First-principles data

r²SCAN run on LuHCl, neutral Cl vacancy (VCl) in a sheet, 24-atom cell, from the pure elements finished: formation enthalpy = 4.4 eV
HSE06 run on MgZrZn2 in P4/mmm, No. 123 finished: density of electronic states g(E) within roughly 0.2 eV on either side of the Fermi level = 0.418 states/eV per atom, average band velocity magnitude at EF = 6.050 10⁵ m/s